When a C dangling bond with three Si neighbors and an added O atom near the polar 4H-SiC/SiO2 interface (interface 2 (SiO2 on the carbon face, (000-1), of 4H-SiC), 1.0 Å into the 4H-SiC) is calculated with TASK (remark: one site in one model; a lower structure may be missing; the same calculation in HSE06 missed its lab check), the (+1/0) charge transition level above the VBM of 4H-SiC is 0.50 eV.